Q: What does RPBE at r2SCAN's lattice give for a native silicon interstitial (Si_i) in 4H-carborundum in P63mc (4H polytype, charge +2, C3v symmetry)?
A: The ⟨d(Si–C)⟩ over 3 C neighbors of the defect Si is 1.867 Å.